Computed values

| crystal | symmetry | case | theory | remark | result |
|---|---|---|---|---|---|
| CdEuCaSb2 | #36 | - | r2SCAN+rVV10 | - | volume per atom 30.6 Å3/atom |
| Al2Cu2Te3Se | #5 | - | r2SCAN+rVV10 | - | volumetric mass density 5.22 g/cm3; E_compound − E_competing phases 13 meV atom⁻¹; cohesive energy 3.70 eV per atom |
| Y8CoAl7W8O48 | P1 | (1-10) surface, no spin | r2SCAN+rVV10 | - | surface energy γ 1.67 J/m2 |
| BeSiS3 | #20 | - | HSE06 | - | computed smallest direct band-gap energy Eg,dir 3.85 eV |
| Fe3Te | #59 | species: O2 | r2SCAN | - | energy released on O2 uptake 5.74 eV per molecule; gravimetric O2 uptake in the first step 14.5 % |
| Lu2ZrS5 | C2/m | - | r2SCAN+rVV10 | - | bulk modulus K 49 GPa |
| LiAlP2S6 | P-31c | - | HSE06+D3 | - | computed E_gap 3.68 eV |
| GaZn2LiO4 | #121 | (112) face | r2SCAN | - | surface energy γ 1.42 J/m2 |
| Ni2CoFe4 | #166 | (21-37) face | r2SCAN | - | surface energy γ 2.50 J/m2 |
| PHF4 | #62 | - | HSE06 | - | computed smallest direct band-gap energy Eg,dir 10.26 eV |
| ScTlSe2 | #166 | temperature: 300 | Boltzmann equation in r2SCAN | - | lattice thermal conductivity (κxx + κyy + κzz)/3 at 300 K (r2SCAN, BTE) 1.34 W/mK; smallest principal value of the lattice thermal conductivity tensor at 300 K from the Boltzmann transport equation with r²SCAN 0.88 W/mK; highest-to-lowest directional ratio of lattice thermal conductivity κl at 300 K obtained by solving the BTE with r2SCAN force constants 1.78; mean phonon Γ/ω at 300 K (r2SCAN BTE) 5.50 %; ratio of coherence conductivity κc to total lattice thermal conductivity κL at 300 K (BTE with the r2SCAN functional) 7.00 % |
| CuAgO2 | #14 | temperature: 300 | Boltzmann equation in PET-MAD, on a structure that the potential relaxed and DFT didn't | without scattering by electrons | lattice thermal conductivity κb at 300 K from BTE calculations with an ML potential 8.20 W/mK; κL,c(300 K) from MLIP + phonon BTE 12.62 W/mK |